Na2TlPS4 in I-42m, neutral Na vacancy, 32-atom cell, from the pure elements by DFT-r2SCAN => formation enthalpy 3.28 eV
InPS2Se2(100) surface in C2, 5.9 Å film by HSE12s => calculated electronic band gap 1.86 eV
Mg2CoH5 in P4/nmm, neutral Mg-on-Co antisite, 32-atom cell, from the pure elements by revTPSS (remark: doubtful: it includes the strain energy of another functional's geometry) => formation enthalpy 3.05 eV
Y3Sc2InN6 in Cmmm by DFT-PBEsol => CBM effective mass 0.23 mₑ
Sr2MgPt2Sn3 in Cm by DFT-PBEsol => average DOS within approximately ±0.2 eV of the Fermi level 0.398 states/eV per atom, shear modulus (VRH average) 33.34 GPa, Hill-averaged Young's modulus 84.45 GPa, ν (Hill average) 0.267, isotropic aggregate VP 3.567 km/s, vt (polycrystal) 2.012 km/s
CaGe2O5 in P-1, Ag substituting for Ge (site 3 of 3), 1 in 8 by DFT-HSE06 => calculated maximum gap around the Fermi energy 1.939 eV, calculated energy gap between occupied and unoccupied states 1.939 eV, total spin magnetic moment of the cell 1 Bohr magnetons, largest single-site spin moment (m_max) 0.722 Bohr magnetons
Sc4Ag2CuAl(11-20) surface in R-3m, 11.8 Å film by HISS => E_vac − EF 3.75 eV
B2 NiMn in Pm-3m by DFT (LDA) => average DOS within approximately ±0.4 eV of the Fermi level 0.913 states/eV per atom, spin polarization near the Fermi level -34.51 %, largest single-site spin moment (m_max) 3.333 Bohr magnetons